Computed values

[PBEsol on HSE06 geometries] rutile TiO2, V_O defect, charge 0, spin 1, about C1 symmetry, nucleus: Ti with 6 O at 2.00 to 2.03 Å, with the most spin (remark: not checked against measurements): quadrupole coupling eQVzz/h of ⁴⁷Ti = 10.8 MHz
[harmonic transition-state theory on RPBE//rev-vdW-DF2] the reaction Ir(CH2CHCH2)(CO)3* → Ir(CO)3* + CH2CHCH2* on Ir(111) (remark: it probably has a faster way to split): log10 of the backward rate constant in s⁻¹ (300 °C, per site at unit coverages) = -3.8, log10 of the reaction probability per collision from the gas (300 °C) = -0.8